## NbTi2Si6 [C222]
revTPSS results
remark: doubtful: it includes the strain energy of another functional's geometry
formation energy: -0.71 eV/atom

## Li2AgBi [Pm-3m]
SCAN results
remark: doubtful: it includes the strain energy of another functional's geometry
formation energy: -0.32 eV/atom